Calculated properties

the aqueous cleavage of the Ge-H bond of Ge(GeH3)(OH)2-H (a cluster model of germanium) by OH⁻ (3 further explicit waters, etchant at 1 mol/L, an alternative to the lowest path found, associative path) was studied in ωB97M-V/C-PCM//B3LYP-D4 (remark: this method missed its lab check; ωB97M-V's barriers for Ge and SiGe are far above those from measured etch rates), where its Gibbs energy barrier at 25 °C (largest rise from the reactants or any minimum reached first) equals 95.7 kJ/mol.
Within ωB97M-V/C-PCM//B3LYP-D4, Ge-H bond oxidation by aqueous HO$_{2}$⁻ (SiGe cluster model Ge(SiH$_{3}$)$_{3}$-H) (etchant conc. 1 M, single-step oxidation, 3 added explicit H₂O) (remark: this method missed its lab check; probably too high, as this functional overestimates saddles with a long O-O bond; ωB97M-V's barriers for Ge and SiGe are far above those from measured etch rates) is found to have a Gibbs energy barrier at 25 °C (largest rise from the reactants or any minimum reached first) of 132.1 kJ/mol and a log10 of the Eyring rate per bond in s⁻¹ (25 °C, 1 mol/L of etchant) of -10.4.
the aqueous-phase reaction of F⁻ with Si(OH)F$_{2}$-SiH$_{3}$ (Si cluster model) that breaks the Si-Si bond (with 3 extra explicit water molecules and 1 M etchant, via an associative route) was studied in LC-ωPBE-D3(BJ)/SMD//B3LYP-D4 (remark: this method missed its lab check), where its Gibbs energy barrier at 25 °C (largest rise from the reactants or any minimum reached first) equals 91.0 kJ/mol and its log10 of the Eyring rate per bond in s⁻¹ (25 °C, 1 mol/L of etchant) equals -3.1.
Within r²SCAN-D4/SMD//B3LYP-D4, Si–N bond cleavage by F⁻ in the silicon nitride cluster model Si(OH)$_{3}$-NH$_{2}$ in aqueous solution (2 additional explicit water molecules, 1 M etchant, associative pathway, not the lowest path found) (remark: this method missed its lab check; ωB97M-V's Si-N barriers are far below those from measured etch rates) is found to have a Gibbs energy barrier at 25 °C (largest rise from the reactants or any minimum reached first) of 35.4 kJ/mol.
the aqueous cleavage of the Si-C bond of Si(OH)F2-CH3 (a cluster model of a low-k organosilicate) by acid hydrolysis with H3O⁺ (3 further explicit waters, etchant at 1 mol/L, associative path) was studied in ωB97M-V/C-PCM//B3LYP-D4 (remark: this method missed its lab check; probably too high, as the hydronium must stay beside the bond), where its Gibbs energy barrier at 25 °C (largest rise from the reactants or any minimum reached first) equals 197.3 kJ/mol and its log10 of the Eyring rate per bond in s⁻¹ (25 °C, 1 mol/L of etchant) equals -21.8.
Within r²SCAN-D4/SMD//B3LYP-D4, the aqueous cleavage of the Zn-O bond of Zn(OH)(H2O)2-OIn(OH)2(H2O) (a cluster model of an oxide of In, Ga, Zn or Sn, such as IGZO or ITO) by HF2⁻ (3 further explicit waters, etchant at 1 mol/L, an alternative to the lowest path found, a path on which the metal first binds the new group) (remark: this method missed its lab check; the metal has fewer neighbors than in many solids, so may react far more easily than its film; the metal may hold too few waters; ωB97M-V's barriers on metals are below measured ones; forms with a further bridge, which can be much lower, were left out) is found to have a Gibbs energy barrier at 25 °C (largest rise from the reactants or any minimum reached first) of 47.3 kJ/mol.
the aqueous cleavage of the Si-O bond of Si(OH)3-OH by HF2⁻ with NH4⁺ (reactants plus 3 explicit H2O, preformed etchant complex conc. 1 M, associative mechanism) was studied in PBE0-D3(BJ)/SMD//B3LYP-D4 (remark: this method missed its lab check), where its Gibbs energy barrier at 25 °C (largest rise from the reactants or any minimum reached first) equals 46.8 kJ/mol and its log10 of the Eyring rate per bond in s⁻¹ (25 °C, 1 mol/L of preassociated etchant) equals 4.6.
Within LC-ωPBE-D3(BJ)/SMD//B3LYP-D4, the aqueous oxidation of the Si-H bond of Si(BH3⁻)(SiH3)(OH)-H (a cluster model of silicon with boron) by HO2⁻ (microsolvated by 3 additional H2O, c(etchant) = 1 mol/L, oxidation in multiple steps) (remark: this method missed its lab check; continuum solvation is poor at so high a charge) is found to have a Gibbs energy barrier at 25 °C (largest rise from the reactants or any minimum reached first) of 116.7 kJ/mol and a log10 of the Eyring rate per bond in s⁻¹ (25 °C, 1 mol/L of etchant) of -7.7.
F⁻-mediated splitting of Si(OH)$_{3}$-OSi(OH)$_{3}$ (SiO$_{2}$ model cluster) at its Si–O bond under aqueous conditions (no further explicit waters, etchant at 1 mol/L, associative path) was studied in DLPNO-CCSD(T)/CBS//B3LYP-D4 plus ωB97M-V/SMD solvation (remark: this method missed its lab check; with so few waters the separated reactants lie too high, so the etchant seems too reactive), where its Gibbs energy barrier at 25 °C (largest rise from the reactants or any minimum reached first) equals 38.2 kJ/mol and its log10 of the Eyring rate per bond in s⁻¹ (25 °C, 1 mol/L of etchant) equals 6.1.
the aqueous cleavage of the Ge-O bond of GeH3-OH by HF with H3O⁺ (3 further explicit waters, etchant at 1 mol/L, its parts already together, associative path) was studied in LC-ωPBE-D3(BJ)/SMD//B3LYP-D4 (remark: this method missed its lab check; rough, as its top isn't a saddle), where its Gibbs energy barrier at 25 °C (largest rise from the reactants or any minimum reached first) equals 17.1 kJ/mol and its log10 of the Eyring rate per bond in s⁻¹ (25 °C, 1 mol/L of preassociated etchant) equals 9.8.
Within r²SCAN-D4/SMD//B3LYP-D4, Si–Cl bond cleavage by OH⁻ in aqueous solution in the Si(OSiH$_{3}$)$_{3}$-Cl cluster model of SiO$_{2}$ with residual Cl (with 3 extra water molecules treated explicitly, 1 mol L⁻¹ etchant, direct pathway involving no adduct) (remark: this method missed its lab check) is found to have a Gibbs energy barrier at 25 °C (largest rise from the reactants or any minimum reached first) of 45.1 kJ/mol and a log10 of the Eyring rate per bond in s⁻¹ (25 °C, 1 mol/L of etchant) of 4.9.
the aqueous cleavage of the Si-O bond of Si(OH)3-OCH3 (a cluster model of deposited SiO2) by F⁻ (with 3 extra explicit water molecules and 1 M etchant, via an associative route) was studied in DLPNO-CCSD(T)/CBS//B3LYP-D4 plus ωB97M-V/SMD solvation (remark: this method missed its lab check), where its Gibbs energy barrier at 25 °C (largest rise from the reactants or any minimum reached first) equals 74.8 kJ/mol and its log10 of the Eyring rate per bond in s⁻¹ (25 °C, 1 mol/L of etchant) equals -0.3.
the aqueous oxidation of the Si-Ge bond of SiH2(GeH3)-GeH3 (a cluster model of SiGe) by H2O2 (3 further explicit waters, etchant at 1 mol/L, an alternative to the lowest path found, one-step oxidation) was studied in ωB97M-V/SMD//B3LYP-D4 (remark: this method missed its lab check; ωB97M-V's barriers for Ge and SiGe are far above those from measured etch rates), where its Gibbs energy barrier at 25 °C (largest rise from the reactants or any minimum reached first) equals 135.3 kJ/mol.
the reaction of Si(OH)$_{3}$-OH with H$_{3}$PO$_{4}$ in water that breaks the Si-O bond (3 additional explicit water molecules, 1 M etchant, associative pathway, not the lowest path found) was studied in DLPNO-CCSD(T)/CBS//B3LYP-D4 plus ωB97M-V/SMD solvation (remark: this method missed its lab check), where its Gibbs energy barrier at 25 °C (largest rise from the reactants or any minimum reached first) equals 71.1 kJ/mol.
the aqueous cleavage of the Si-O bond of Si(OH)F2-OH by HF with H3O⁺ (3 further explicit waters, etchant at 1 mol/L, its parts already together, an alternative to the lowest path found, associative path) was studied in DLPNO-CCSD(T)/CBS//B3LYP-D4 plus ωB97M-V/SMD solvation (remark: this method missed its lab check), where its Gibbs energy barrier at 25 °C (largest rise from the reactants or any minimum reached first) equals 52.6 kJ/mol.
Within r²SCAN-D4/SMD//B3LYP-D4, Si-H bond cleavage in SiH$_{2}$(GeH$_{3}$)-H (a cluster model of SiGe) by F⁻ in aqueous solution (with 3 extra explicit water molecules and 1 M etchant, via an associative route) (remark: this method missed its lab check) is found to have a Gibbs energy barrier at 25 °C (largest rise from the reactants or any minimum reached first) of 98.6 kJ/mol and a log10 of the Eyring rate per bond in s⁻¹ (25 °C, 1 mol/L of etchant) of -4.5.
the aqueous Si(OSiH$_{3}$)F$_{2}$-OSiH$_{3}$ + HF reaction (Si–O cleavage, SiO$_{2}$ cluster model) (with 6 extra explicit water molecules and 1 M etchant, via an associative route) was studied in PBE0-D3(BJ)/SMD//B3LYP-D4 (remark: this method missed its lab check), where its Gibbs energy barrier at 25 °C (largest rise from the reactants or any minimum reached first) equals 53.0 kJ/mol and its log10 of the Eyring rate per bond in s⁻¹ (25 °C, 1 mol/L of etchant) equals 3.5.
the aqueous Ge(SiH$_{3}$)$_{2}$F-SiH$_{3}$ + HF reaction (Ge–Si cleavage, SiGe cluster model) (with 3 extra explicit water molecules and 1 M etchant, via an associative route) was studied in PBE0-D3(BJ)/SMD//B3LYP-D4 (remark: this method missed its lab check; ωB97M-V's barriers for Ge and SiGe are far above those from measured etch rates), where its Gibbs energy barrier at 25 °C (largest rise from the reactants or any minimum reached first) equals 157.3 kJ/mol and its log10 of the Eyring rate per bond in s⁻¹ (25 °C, 1 mol/L of etchant) equals -14.8.
Within LC-ωPBE-D3(BJ)/SMD//B3LYP-D4, the aqueous oxidation of the Si-Si bond of SiH2(OH)-Si(SiH3)2GeH3 (a cluster model of SiGe) by peracetic acid (microsolvated by 3 additional H2O, c(etchant) = 1 mol/L, oxidation in multiple steps) (remark: this method missed its lab check) is found to have a Gibbs energy barrier at 25 °C (largest rise from the reactants or any minimum reached first) of 96.6 kJ/mol and a log10 of the Eyring rate per bond in s⁻¹ (25 °C, 1 mol/L of etchant) of -4.1.
Within PBE0-D3(BJ)/SMD//B3LYP-D4, the aqueous Ga(OH)$_{2}$(H$_{2}$O)-AsH$_{2}$ + H$_{3}$PO$_{4}$ reaction (Ga–As cleavage, GaAs cluster model) (no further explicit waters, etchant at 1 mol/L, a path on which the metal first binds the new group) (remark: this method missed its lab check; the metal has fewer neighbors than in many solids, so may react far more easily than its film; the metal may hold too few waters; ωB97M-V's barriers on metals are below measured ones) is found to have a Gibbs energy barrier at 25 °C (largest rise from the reactants or any minimum reached first) of 63.1 kJ/mol and a log10 of the Eyring rate per bond in s⁻¹ (25 °C, 1 mol/L of etchant) of 1.7.
Within LC-ωPBE-D3(BJ)/SMD//B3LYP-D4, Si-N bond breaking by H2O (H$_{3}$PO$_{4}$-assisted, aqueous, Si3N4 cluster model Si(NH$_{2}$)F$_{2}$-NH$_{2}$) (with 3 extra explicit water molecules and 1 M etchant, via an associative route) (remark: this method missed its lab check; ωB97M-V's Si-N barriers are far below those from measured etch rates) is found to have a Gibbs energy barrier at 25 °C (largest rise from the reactants or any minimum reached first) of 71.5 kJ/mol and a log10 of the Eyring rate per bond in s⁻¹ (25 °C, 1 mol/L of etchant) of 0.3.
the Si-O bond-breaking step in wet etching of low-k SiCOH (modeled by the Si(CH$_{3}$)(OH)$_{2}$-OSiH$_{3}$ cluster) by HCl in water (reactants plus 3 explicit H2O, preformed etchant complex conc. 1 M, associative mechanism) was studied in r²SCAN-D4/SMD//B3LYP-D4 (remark: this method missed its lab check), where its Gibbs energy barrier at 25 °C (largest rise from the reactants or any minimum reached first) equals 91.9 kJ/mol and its log10 of the Eyring rate per bond in s⁻¹ (25 °C, 1 mol/L of preassociated etchant) equals -3.3.
Within PBE0-D3(BJ)/SMD//B3LYP-D4, H$_{2}$PO$_{4}$⁻-assisted hydrolysis of the Si–N bond in Si(NH$_{2}$)$_{2}$(OH)-NHSiH$_{3}$ (a silicon nitride cluster model) in aqueous solution (with 3 extra explicit water molecules and 1 M etchant, via an associative route) (remark: this method missed its lab check; probably overstates the barrier, as another protonated group would leave first; ωB97M-V's Si-N barriers are far below those from measured etch rates) is found to have a Gibbs energy barrier at 25 °C (largest rise from the reactants or any minimum reached first) of 48.1 kJ/mol and a log10 of the Eyring rate per bond in s⁻¹ (25 °C, 1 mol/L of etchant) of 4.4.
the aqueous cleavage of the Si-O bond of Si(OSi(OH)3)2F-OSi(OH)3 (a cluster model of SiO2) by water (3 further explicit waters, in pure water, associative path) was studied in LC-ωPBE-D3(BJ)/SMD//B3LYP-D4 (remark: this method missed its lab check), where its Gibbs energy barrier at 25 °C (largest rise from the reactants or any minimum reached first) equals 59.2 kJ/mol and its log10 of the Eyring rate per bond in s⁻¹ (25 °C, in pure water) equals 2.4.
Within ωB97M-V/C-PCM//B3LYP-D4, the aqueous cleavage of the Sn-O bond of Sn(OH)3-OGa(OH)2(H2O) (a cluster model of an oxide of In, Ga, Zn or Sn, such as IGZO or ITO) by HF with H3O⁺ (3 further explicit waters, etchant at 1 mol/L, its parts already together, a path on which the metal first binds the new group) (remark: this method missed its lab check; the metal has fewer neighbors than in many solids, so may react far more easily than its film; the metal may hold too few waters; ωB97M-V's barriers on metals are below measured ones; forms with a further bridge, which can be much lower, were left out) is found to have a Gibbs energy barrier at 25 °C (largest rise from the reactants or any minimum reached first) of 71.5 kJ/mol and a log10 of the Eyring rate per bond in s⁻¹ (25 °C, 1 mol/L of preassociated etchant) of 0.3.
the aqueous cleavage of the Si-O bond of Si(OSiH3)2(OH)-OSiH3 (a cluster model of SiO2) by H2O2 (keeping its O-O bond) (3 further explicit waters, etchant at 1 mol/L, an alternative to the lowest path found, associative path) was studied in LC-ωPBE-D3(BJ)/SMD//B3LYP-D4 (remark: this method missed its lab check), where its Gibbs energy barrier at 25 °C (largest rise from the reactants or any minimum reached first) equals 92.3 kJ/mol.
the aqueous cleavage of the Si-Cl bond of Si(SiH3)3-Cl (a cluster model of silicon after a halogen's etch) by water (helped by HF) (3 further explicit waters, etchant at 1 mol/L, an alternative to the lowest path found, direct path with no adduct) was studied in DLPNO-CCSD(T)/CBS//B3LYP-D4 plus ωB97M-V/SMD solvation (remark: this method missed its lab check), where its Gibbs energy barrier at 25 °C (largest rise from the reactants or any minimum reached first) equals 56.7 kJ/mol.
Within ωB97M-V/C-PCM//B3LYP-D4, the reaction in which HCl cleaves the B–O bond of the borosilicate glass model fragment B(OH)$_{2}$-OSi(OH)$_{3}$ in an aqueous medium (microsolvated by 3 additional waters, 1 M etchant with its components preassociated, direct no-adduct channel other than the lowest identified) (remark: this method missed its lab check) is found to have a Gibbs energy barrier at 25 °C (largest rise from the reactants or any minimum reached first) of 90.0 kJ/mol.
the aqueous cleavage of the Si-H bond of Si-H on the dimer of a nine-atom cage cut from Si(100) and capped with H (a cluster model of silicon) by water (3 further explicit waters, in pure water, associative path) was studied in r²SCAN-D4/SMD//B3LYP-D4 (remark: this method missed its lab check), where its Gibbs energy barrier at 25 °C (largest rise from the reactants or any minimum reached first) equals 114.9 kJ/mol and its log10 of the Eyring rate per bond in s⁻¹ (25 °C, in pure water) equals -7.3.
the aqueous cleavage of the Si-N bond of Si(OH)3-NH2 (a cluster model of silicon nitride) by acetic acid (with 3 extra explicit water molecules and 1 M etchant, via an associative route) was studied in r²SCAN-D4/SMD//B3LYP-D4 (remark: this method missed its lab check; ωB97M-V's Si-N barriers are far below those from measured etch rates), where its Gibbs energy barrier at 25 °C (largest rise from the reactants or any minimum reached first) equals 29.4 kJ/mol and its log10 of the Eyring rate per bond in s⁻¹ (25 °C, 1 mol/L of etchant) equals 7.6.
Within LC-ωPBE-D3(BJ)/SMD//B3LYP-D4, the splitting of the germanium–hydrogen bond of GeH(SiH$_{3}$)(OH)–H (a cluster mimicking SiGe) by solvent water (+3 explicit H2O, pure H2O, direct, no adduct) (remark: this method missed its lab check; ωB97M-V's barriers for Ge and SiGe are far above those from measured etch rates) is found to have a Gibbs energy barrier at 25 °C (largest rise from the reactants or any minimum reached first) of 162.6 kJ/mol and a log10 of the Eyring rate per bond in s⁻¹ (25 °C, in pure water) of -15.7.
the aqueous WO$_{2}$(OH)-OWO$_{2}$OH + NH$_{3}$ reaction (W–O cleavage, WO$_{3}$ cluster model) (3 additional explicit waters, etchant concentration 1 mol/L, via initial coordination of the entering group to the metal) was studied in LC-ωPBE-D3(BJ)/SMD//B3LYP-D4 (remark: this method missed its lab check; the metal has fewer neighbors than in many solids, so may react far more easily than its film; the metal may hold too few waters; ωB97M-V's barriers on metals are below measured ones; forms with a further bridge, which can be much lower, were left out), where its Gibbs energy barrier at 25 °C (largest rise from the reactants or any minimum reached first) equals 74.3 kJ/mol and its log10 of the Eyring rate per bond in s⁻¹ (25 °C, 1 mol/L of etchant) equals -0.2.